Calculations on the gas-phase addition MoO2Cl2 + SiH2Cl2 → MoO(SiH2ClO)Cl3 with PW6B95-D3(BJ)//ωB97X-D3(BJ) (remark: not checked against measurements) yield a 298 K reaction enthalpy of -24.2 kJ mol⁻¹. With scalar-relativistic r2SCAN, we obtain for an isolated pair of neutral Te and Lu atoms (lowest electronic state found, positive if the Lu end is positive) a permanent dipole moment (PDM) at R = 0.4 Å of 2.84 D, a permanent dipole moment (PDM) at R = 0.45 Å of 2.57 D, a permanent dipole moment (PDM) at R = 0.5 Å of 4.91 D, a permanent dipole moment (PDM) at R = 0.6 Å of 5.47 D, a permanent dipole moment (PDM) at R = 0.7 Å of 4.30 D and a permanent dipole moment (PDM) at R = 0.8 Å of 5.02 D. With r2SCAN+rVV10 + SOC, we obtain for a vacancy of As beside a vacancy of As in free-standing monolayer arsenene (buckled honeycomb) (remark: a lower state was found; such values missed their lab check) an acceptor level (0/-) above E_v of 1.54 eV, an acceptor level (0/-) below E_c of 0.25 eV and an absolute (0/-1) transition level (vacuum level = 0) of -4.00 eV. Calculations on a complex of a Sn substitutional and interstitial Si (Sn(Si)–Si(i)) in silicon-I (charge +1, spin 1/2, about Cs symmetry, nucleus: Si with 4 Si at 2.38 to 2.39 Å, 2.77 Å from the atom with the most spin) with DD-PBE0 on HSE06 geometries (remark: this charge is never the stable one) yield a net spin within the atom's Voronoi cell of 0.016 electrons. With DFT-PBEsol, we obtain for polar orthorhombic (Pca21) HfO2 with Te on 12.5% of the cation sites (stress-free, one quasi-random Hf28Te4O64 cell, single domain, axis 1 the long one and 3 along the polarization as counted from fluorite) (remark: not checked against measurements; functionals disagree widely) a 33 component of the piezoelectric strain tensor d of -0.6 pm/V and a d33,f piezo coefficient of a clamped thin film (c-axis direction) of -2.35 pm/V. Calculations on an In atom (neighbours O at 2.05, 2.08, 2.14 and 2.28 Å; nearest metal Ga at 2.87 Å; 5.02 Å from the defect) at an O vacancy holding one H (charge 0; as H on metal; the missing O was bonded to 2 Ga and 1 Zn; nearest metals Ga at 1.9 Å, Zn at 1.9 Å, Ga at 2.5 Å, Ga at 3.2 Å and In at 3.4 Å) in amorphous In-Ga-Zn oxide (In:Ga:Zn = 1:3:2) with HSE06 on r2SCAN geometries (remark: not checked against measurements; a learned potential made the glass; this method's Ga and In couplings were 30 to 70% too small in two measured radicals; the isotropic part lacks core polarization; this form is never the stable one in HSE06) yield a ¹¹⁵In hyperfine tensor average (A_xx + A_yy + A_zz)/3 of 2178 MHz, an A_min(¹¹⁵In) (hyperfine principal value of smallest magnitude) of 2119 MHz, a ¹¹⁵In HFCC (intermediate-magnitude principal component) of 2125 MHz and an A_max(¹¹⁵In) (hyperfine principal value of largest magnitude) of 2289 MHz. With r2SCAN+rVV10//rev-vdW-DF2, we obtain for the reaction CH2CO* → CH2C* + O* on Ru(10-11) (remark: not checked against measurements) a reaction energy E_rxn, non-interacting separate adsorbates of -0.91 eV. Calculations on a free-standing 0.72 nm thick (100) film of Cu (space group Fm-3m) (4 atomic layers, with 7.8 N atoms/nm² adsorbed in an ordered layer on the top face) with RPBE on rescaled r2SCAN geometries (remark: not checked against measurements) yield a [E(slab + n N) − E(slab) − (n/2) E(N2)]/n without ZPE of 0.56 eV. Calculations on an antiparallel bilayer of PtS2 on GaS midway between AbbA BaC and AbbA CbA stacking (sites lettered from the bottom, anions in capitals, strained to a common lattice) with DFT (LDA) (remark: not checked against measurements) yield a stacking energy relative to AbbA BaC of 13.41 meV per unit cell, a distance from the top atomic plane of the lower layer to the bottom atomic plane of the upper layer of 3.023 angstrom and a potential step (top vacuum minus bottom vacuum) of -160.2 mV. With PBEsol (partly with r2SCAN force constants) + T-matrix and Boltzmann transport, we obtain for La on In's site in zinc-blende InP (space group F-43m) (neutral, 1e20 defects/cm³) (remark: the same calculation in r2SCAN missed its lab check; from a small supercell, whose images affect the defect strongly) a loss of lattice thermal conductivity (LTC) at 300 K of 68 % and an added lattice thermal resistivity Δ(1/κ_L) at 300 K of 41 m K/kW. Calculations on the reaction Zr* + 4 F* + C2H6(g) → ZrF3(C2H5)(g) + HF(g) at the added Zr atom (originally bonded to 6 F) on β-ZrF4(100) plus one ZrF4 formula unit (1.54 nm² cell) with ωB97M-V//r2SCAN+rVV10 (remark: r2SCAN+rVV10 missed its lab check on which materials etch) yield a net reaction energy per atom removed of 4.45 eV. Calculations on an O atom (bonded to O and Si of the surface) of adsorbed atomic O on a-SiO2 with OH coverage of 4.1 nm⁻² (coverage 0.69 per nm²) with r2SCAN ΔSCF on r2SCAN+rVV10 geometries (remark: its lab check passed, but had no case like this; one small patch, and a learned potential made the glass; the surface is metastable, as it has a lower form; a bond of the surface opens; less sure, as electrons probably drifted into a level that the hole pulls down) yield an O 1s BE (vs. E_vac of the adsorbate-free surface, one-point calibration to experiment) of 539.34 eV, a XPS chemical shift of O 1s from the substrate component of 1.14 eV and a final-state relaxation term in BE(O 1s) − BE(substrate O 1s) of -0.50 eV.